First-principles data

- tetragonal LaRh<sub>2</sub>Al<sub>2</sub> (P4/nmm, no. 129): r2SCAN shear modulus 34.8 GPa, E 95.2 GPa, Poisson's ratio (μ) 0.37, calculated density 7.02 g/cc, hydrostatic bulk modulus 119 GPa, A<sub>U</sub> 0.10
- monoclinic Hf<sub>6</sub>N<sub>5</sub> (C2/m, no. 12): r2SCAN shear modulus 136 GPa, E 345 GPa, Poisson's ratio (μ) 0.27, calculated density 13.7 g/cc, hydrostatic bulk modulus 250 GPa, A<sub>U</sub> 0.07
- Cu2CdGeTeSe3 (Cm): r²SCAN+rVV10 shear modulus 23.7 GPa, E 63.3 GPa, Poisson's ratio (μ) 0.33, calculated density 5.84 g/cc, hydrostatic bulk modulus 63.4 GPa, A<sub>U</sub> 0.93
- rhombohedral Ti<sub>8</sub>C<sub>3</sub>O<sub>3</sub>N (R-3m, no. 166): r2SCAN shear modulus 127 GPa, E 321 GPa, Poisson's ratio (μ) 0.26, calculated density 5.08 g/cc, hydrostatic bulk modulus 222 GPa, A<sub>U</sub> 0.04
- MgTi6S12 (C2/m): r2SCAN shear modulus 31.8 GPa, E 78.0 GPa, Poisson's ratio (μ) 0.22, calculated density 3.11 g/cc, hydrostatic bulk modulus 40.4 GPa, A<sub>U</sub> 2.3
- monoclinic La<sub>5</sub>TaN<sub>6</sub> (C2/m, no. 12): r2SCAN shear modulus 76.0 GPa, E 194 GPa, Poisson's ratio (μ) 0.28, calculated density 8.05 g/cc, hydrostatic bulk modulus 147 GPa, A<sub>U</sub> 0.06
- monoclinic La<sub>6</sub>Cu<sub>6</sub>O<sub>17</sub> (C2/m, no. 12): r2SCAN shear modulus 53.1 GPa, E 140 GPa, Poisson's ratio (μ) 0.32, calculated density 6.03 g/cc, hydrostatic bulk modulus 125 GPa, A<sub>U</sub> 0.38
- tetragonal LaNi<sub>2</sub>P<sub>2</sub> (P4/nmm, no. 129): r2SCAN shear modulus 76.6 GPa, E 194 GPa, Poisson's ratio (μ) 0.27, calculated density 6.85 g/cc, hydrostatic bulk modulus 137 GPa, A<sub>U</sub> 0.27
- monoclinic Ge<sub>2</sub>SiAs<sub>3</sub> (C2/m, no. 12): r²SCAN+rVV10 shear modulus 24.0 GPa, E 58.1 GPa, Poisson's ratio (μ) 0.21, calculated density 4.71 g/cc, hydrostatic bulk modulus 22.6 GPa, A<sub>U</sub> 4.3
- monoclinic In<sub>2</sub>ZrSe<sub>3</sub> (P2<sub>1</sub>/m, no. 11): r²SCAN+rVV10 shear modulus 11.9 GPa, E 30.5 GPa, Poisson's ratio (μ) 0.29, calculated density 5.69 g/cc, hydrostatic bulk modulus 22.3 GPa, A<sub>U</sub> 4.0
- hexagonal HfIr<sub>3</sub>B<sub>4</sub> (P6<sub>3</sub>/m, no. 176): r2SCAN shear modulus 112 GPa, E 295 GPa, Poisson's ratio (μ) 0.32, calculated density 15.2 g/cc, hydrostatic bulk modulus 277 GPa, A<sub>U</sub> 0.24
- NbSn2 (Fddd): r2SCAN shear modulus 49.2 GPa, E 127 GPa, Poisson's ratio (μ) 0.30, calculated density 8.12 g/cc, hydrostatic bulk modulus 104 GPa, A<sub>U</sub> 0.21 [measured: density 8.08 g/cm³]
- tetragonal Sr<sub>5</sub>SnGe<sub>2</sub> (I4/mcm, no. 140): r2SCAN shear modulus 24.5 GPa, E 58.8 GPa, Poisson's ratio (μ) 0.20, calculated density 4.23 g/cc, hydrostatic bulk modulus 32.4 GPa, A<sub>U</sub> 0.28
- triclinic SrIrF<sub>6</sub> (P-1, no. 2): r2SCAN shear modulus 27.2 GPa, E 69.6 GPa, Poisson's ratio (μ) 0.28, calculated density 6.34 g/cc, hydrostatic bulk modulus 51.4 GPa, A<sub>U</sub> 0.50
- triclinic C<sub>12</sub>H<sub>10</sub>I<sub>3</sub>N<sub>2</sub>Sb (P-1, no. 2): r²SCAN+rVV10 shear modulus 7.2 GPa, E 18.9 GPa, Poisson's ratio (μ) 0.30, calculated density 2.77 g/cc, hydrostatic bulk modulus 11.2 GPa, A<sub>U</sub> 11
- orthorhombic Ta<sub>4</sub>W<sub>3</sub>Ir (Pmmm, no. 47): r2SCAN shear modulus 109 GPa, E 289 GPa, Poisson's ratio (μ) 0.32, calculated density 18.3 g/cc, hydrostatic bulk modulus 268 GPa, A<sub>U</sub> 0.08